{"compound": "Ga_Hf near the a-HfO2/a-In3GaZn2O8 interface", "system": "layer: amorphous HfO2, distance from interface 1: 1.4 Å, bonded atoms: 6 O", "method": "HSE06 hybrid DFT", "remark": "one site in one model; the glass itself may hold the carrier; this method missed its lab check", "vertical defect level above the valence band edge of amorphous In3GaZn2O8, charge state 0 to -1 [eV]": 1.68, "lattice relaxation energy following the vertical 0 → -1 transition [eV]": 1.50, "configuration coordinate displacement ΔQ for the 0/-1 transition [amu^½ Å]": 5.1}